Calculated properties

At the r2SCAN level, Mg2AuAlTe4 in I-42m shows a bulk modulus of 45 GPa.
According to SevenNet-l3i5 (machine-learned potential), Sr2ScNbO6 in Fm-3m, #225 (remark: without LO-TO splitting) has a top optical phonon of 822 cm⁻¹.
At the HSE06 level, Mg2ZnHgSe4 in Cm, #8 (uniaxial strain ∥ [100]: +1%) shows a lattice constant a of 14.11 Å, a lattice constant b of 4.201 Å, a lattice constant c of 7.229 Å, a density of 4.970 g/cm³, a mean distance to the nearest neighbour of 2.538 Å and a shortest distance from Se to its first shell of neighbours of 2.480 Å.
At the PBEsol level, TiRuO4 in C2/m, #12 shows a volume of 12.1 Å³ per atom.